Simulation summary

When Ba1 La2 Zn3(1 1 0) surface (P4/mmm) (10.7 Å slab) is calculated with AM05, the calculated band gap is 0.00 eV.
When Ag1 O8 P2 Rh1 (C2/m) is calculated with HSE, the calculated band gap is 0.00 eV.
We ran HSE on a (100) film of Ta4 W1 (~7 Å slab cut parallel to {210} of the cubic parent structure, with V occupying the outermost Ta sites) and found that its calculated band gap is 0.00 eV.
We ran GGA-PBEsol on Ge4 Pd4 S3 Se1 (P1) (remark: doubtful: the gap is so narrow that the bands may be crossed or inverted) and found that its calculated band gap is 0.04 eV.